Computed values

| Crystal | Space group | System | Method | Result |
|---|---|---|---|---|
| Li2AgHF2 | P-3m1, trigonal | under biaxial strain of -1.5% in the (0001) plane | DFT (PBEsol) | energy difference ΔE with respect to the unstrained lattice 2.352 meV per atom; half-trace of the in-plane stress tensor (compression negative) -1.998 GPa |
| SrHfCu10 | P6/mmm, hexagonal | - | DFT (PBEsol) | bulk modulus B0 124 GPa |